DFT results

Compound; Symmetry; System; Theory; Remark; Result; experiment
Hf1 Se6 Ta1 Zr1; R3; -; TASK; -; density of states N(E) averaged over approximately EF ± 0.2 eV 0.391 states/eV per atom; -
N5 Ti1 Zr4; C2/m; on the lattice of Zr4TiO5; LDA+U; -; density of states N(E) averaged over approximately EF ± 0.2 eV 0.369 states/eV per atom; -
Mg2 Ti5; C2/m; -; r²SCAN; -; density of states N(E) averaged over approximately EF ± 0.2 eV 1.232 states/eV per atom; -
B4 Cr1 Fe1 Nb4; P4/m; -; PBEsol+SOC; -; "density of states N(E) averaged over approximately EF ± 0.2 eV 0.424 states/eV per atom; largest atomic spin magnetic moment 1.679 μ_B; magnitude of the largest atomic orbital magnetic moment 0.052 μ_B"; -
Au2 Bi1 In1 Pt1; P3m1; -; HISS; -; density of states N(E) averaged over approximately EF ± 0.2 eV 0.292 states/eV per atom; -
SrRuO3; I4/mcm; at 1.5 GPa; LDA; -; "density of states N(E) averaged over approximately EF ± 0.2 eV 0.731 states/eV per atom; near-EF spin polarization -10.73 %; largest atomic spin magnetic moment 0.851 μ_B"; SrRuO3 (perovskite, Pnma) at ambient pressure: ordered moment = 1.4 μB (for Ru, neutron diffraction)
Ag5 Mn1; Cmmm; -; LAK; -; "density of states N(E) averaged over approximately EF ± 0.2 eV 0.310 states/eV per atom; near-EF spin polarization -15.20 %; largest atomic spin magnetic moment 4.288 μ_B"; -
Cu2 Ga4 In1; C2/m; -1.5% biaxial strain in the (100) plane; PBEsol; -; "density of states N(E) averaged over approximately EF ± 0.2 eV 0.350 states/eV per atom; half-trace of the in-plane stress tensor (compression negative) -1.627 GPa"; -
Fe1 Mn2 Ni2 Pt1; P4mm; -; r²SCAN; -; "density of states N(E) averaged over approximately EF ± 0.2 eV 0.486 states/eV per atom; near-EF spin polarization -45.00 %; largest atomic spin magnetic moment 3.858 μ_B"; -
Mg2Sc6O; Fm-3m; -3.6% biaxial strain in the (001) plane; r²SCAN; -; "density of states N(E) averaged over approximately EF ± 0.2 eV 1.040 states/eV per atom; strain energy Es 19.83 meV atom⁻¹; half-trace of the in-plane stress tensor (compression negative) -4.463 GPa"; -
Mo1 Ta5; Cmmm; at 12 GPa; LDA; -; density of states N(E) averaged over approximately EF ± 0.2 eV 1.078 states/eV per atom; -
Au1 Ge1 Sb1; F4̄3m; -; r2SCAN-L; -; "density of states N(E) averaged over approximately EF ± 0.2 eV 0.279 states/eV per atom; average band velocity magnitude at EF 7.328 10⁵ m/s"; -
Cd2AuZn3; R-3m; -; r²SCAN; -; density of states N(E) averaged over approximately EF ± 0.2 eV 0.242 states/eV per atom; -
Mo1 Ru2 Ti1; P4/mmm; +1.6% biaxial strain in the (100) plane; LDA; doubtful: the average over energy may be far from the value at the Fermi level itself, and can even change the other way; density of states N(E) averaged over approximately EF ± 0.2 eV 0.796 states/eV per atom; -
Co3 Ir1 Ni2 Ru2; Pmmm; -; PBEsol+SOC; -; "density of states N(E) averaged over approximately EF ± 0.2 eV 1.244 states/eV per atom; largest atomic spin magnetic moment 1.537 μ_B; magnitude of the largest atomic orbital magnetic moment 0.066 μ_B"; -
Ru3PtAl4; R-3m; -; BLYP; -; density of states N(E) averaged over approximately EF ± 0.2 eV 0.324 states/eV per atom; -
Au1 Cu3 Sn6; R3̄m; -; vdW-DF2; -; density of states N(E) averaged over approximately EF ± 0.2 eV 0.434 states/eV per atom; -
Te1 Zr2; P6₃/mmc; -; PBEsol; -; "density of states N(E) averaged over approximately EF ± 0.2 eV 0.438 states/eV per atom; Hill-averaged shear modulus GH 57.27 GPa; E_VRH 144.6 GPa; C11 148.6 GPa; C12 56.60 GPa; C13 76.37 GPa"; -
Sr2CuPd3P4; P-4m2; -; PBEsol; -; density of states N(E) averaged over approximately EF ± 0.2 eV 0.351 states/eV per atom; -
simple cubic Bi; Pm-3m; -; WC; -; "density of states N(E) averaged over approximately EF ± 0.2 eV 0.538 states/eV per atom; average band velocity magnitude at EF 17.16 10⁵ m/s"; -
Pu2Pt2Sn; P4/mbm; -; r2SCAN-L; -; "density of states N(E) averaged over approximately EF ± 0.2 eV 1.474 states/eV per atom; near-EF spin polarization 71.69 %; largest atomic spin magnetic moment 4.942 μ_B"; -
Mo4 Nb3 Ta1; P4/mmm; -; LDA; -; density of states N(E) averaged over approximately EF ± 0.2 eV 0.644 states/eV per atom; -
Pt2 Ru1 Si3 Ti3; P3m1; -; LDA; doubtful: the average over energy may be far from the value at the Fermi level itself, and can even change the other way; density of states N(E) averaged over approximately EF ± 0.2 eV 0.564 states/eV per atom; -
PtCuF4; Immm; +3% uniaxial strain along [100]; r2SCAN+D3(BJ); -; "density of states N(E) averaged over approximately EF ± 0.2 eV 0.267 states/eV per atom; near-EF spin polarization -79.15 %; largest atomic spin magnetic moment 0.593 μ_B"; -